{"compound": "third intermediate in the aqueous cleavage of the Ge-N bond of GeF3-NH2 (a cluster model of the oxidised surface of a nitride of Ge) by OH⁻", "system": "3 further explicit waters, etchant at 1 mol/L, associative path; at this point: adduct", "method": "B3LYP-D4/C-PCM", "Ge–N distance to the leaving group [Å]": 2.061}